formula & system & theory & remark & result \\
\hline
pristine β-Si$_{3}$N$_{4}$(0001) & Ta atom (bonded to 5 N, and to N of the surface) of intact adsorbed Ta(NMe2)5, coverage 0.67 per nm² & PBEsol ΔSCF on r2SCAN+rVV10 geometries & its lab check passed, but had no case like this; the surface is metastable, as it has a lower form; its calibration, in a metal, may not carry over; at best metastable, as a reacted form is lower; less sure, as electrons probably drifted into a level that the hole pulls down; less sure for a transition metal in a compound & E$_{B}$(Ta 4f7/2) (adsorbate-free surface E$_{vac}$ = 0, calibrated to one experimental line) 30.90 eV \\
bare (110)-oriented tantalum surface & surface Ta atom (bonded to H and 10 Ta; level with the adsorbate-free surface's top heavy atom) beside reacted Ru(EtCp)2 (split into C14H17Ru (on Ta) and H (on Ta)), coverage 0.81 per nm² & r2SCAN ΔSCF on r2SCAN+rVV10 geometries & its lab check passed, but had no case like this; other products may be lower & Ta 4f7/2 core-level binding energy (CLBE, Fermi-level reference, aligned to one measured peak) 22.00 eV; Ta 4f7/2 BE shift from the substrate signal 0.44 eV; Ta 4f7/2 core-level shift excluding final-state screening, relative to the same line of the substrate 0.53 eV; final-state (screening) contribution to the Ta 4f7/2 binding energy shift from the substrate line -0.09 eV \\
bare cubic TaN(100), distorted & surface Ta atom (bonded to 5 N, and to Cl of the adsorbate; 0.6 Å below the adsorbate-free surface's top heavy atom) beside the adsorbed product of the step MoO2Cl2 → MoO2Cl* + Cl*, coverage 0.65 per nm² & RPBE ΔSCF on r2SCAN+rVV10 geometries & its lab check passed, but had no case like this; the thin slab distorts; the surface is metastable, as it has a lower form; the program warned about the relaxation's electronic state; the slab is probably too thin, so it may be 0.4 eV off; its calibration, in a metal, may not carry over; the product may have lower forms & Ta 4f7/2 core-level binding energy (CLBE, Fermi-level reference, aligned to one measured peak) 24.00 eV \\
hydroxylated h-La$_{2}$O$_{3}$(0001) with 10.0 OH nm⁻² & Ta atom (in C6H19N3OTa; bonded to 3 N and O, and to 2 O of the surface) of the adsorbed product of the step O-Ta(NMe2)4* + H2O → O-Ta(NMe2)3(OH)* + HNMe2 (earlier: Ta(NMe2)5 binds at O-H and loses NMe2 as HNMe2), coverage 0.83 per nm² & r2SCAN ΔSCF on r2SCAN+rVV10 geometries & its lab check passed, but had no case like this; one of several forms of this termination; the surface is metastable, as it has a lower form; its calibration, in a metal, may not carry over; the product may have lower forms; a little less sure, as it converged slowly; less sure for a transition metal in a compound & E$_{B}$(Ta 4f7/2) (adsorbate-free surface E$_{vac}$ = 0, calibrated to one experimental line) 28.50 eV \\
fluorinated wurtzite ZnO(10$\bar{1}$0) slab, 11.9 F per nm² & Ta atom (in Cl4Ta; bonded to 4 Cl, and to O and F of the surface) of reacted TaCl5 (split into Cl4Ta (on F, O and Zn) and Cl (on Zn)), coverage 0.75 per nm² & PBEsol ΔSCF on r2SCAN+rVV10 geometries & its lab check passed, but had no case like this; the surface is metastable, as it has a lower form; its calibration, in a metal, may not carry over; other products may be lower; less sure, as electrons probably drifted into a level that the hole pulls down; functionals disagree widely; less sure for a transition metal in a compound & E$_{B}$(Ta 4f7/2) (adsorbate-free surface E$_{vac}$ = 0, calibrated to one experimental line) 33.05 eV \\
fluorine-passivated Si(100)-2×1 surface with a single F on every dimer atom & Ta atom (in C8H24N4Ta; bonded to 4 N, and to F of the surface) of reacted Ta(NMe2)5 (split into C8H24FN4Ta (with F from the slab, with no bond to the surface) and C2H6N (on Si)), coverage 0.85 per nm² & HSE06 ΔSCF on r2SCAN+rVV10 geometries & its lab check passed, but had no case like this; its calibration, in a metal, may not carry over; other products may be lower; less sure for a transition metal in a compound & E$_{B}$(Ta 4f7/2) (adsorbate-free surface E$_{vac}$ = 0, calibrated to one experimental line) 30.30 eV \\